First-principles data

* freestanding (100)-oriented antipolar Pbca ZrO2 thin film with a thickness of 6 cation layers, indexed in a 10.1 × 5.3 × 5.1 Å basis, double-sided HCl adsorption, 1 per side per 27 Å² cell: PBEsol on r2SCAN+rVV10 geometries (remark: not checked against measurements; sensitive to the arrangement of H) magnitude of the difference between its faces' vacuum levels 0.00 eV
* substrate-free HfO2 film with a thickness of 6 cation layers, cut parallel to the (100) plane of the polar Pca21 crystal, polar c axis, coverage of 1 HF per 25 Å² on each face: PBEsol on r2SCAN+rVV10 geometries (remark: not checked against measurements; sensitive to the arrangement of H) magnitude of the difference between its faces' vacuum levels 0.00 eV
* substrate-free Hf0.5Zr0.5O2 film with a thickness of 6 cation layers, cut parallel to the (010) plane of the polar Pca21 crystal, polarization along the c axis, alternating Hf/Zr layers, coverage of 2 HF per 27 Å² on each surface: HSE06 on r2SCAN+rVV10 geometries (remark: not checked against measurements; sensitive to the arrangement of H) magnitude of the difference between its faces' vacuum levels 0.00 eV, change in ionisation energy from the bare film (from the bulk band edge, mean of both faces) 0.31 eV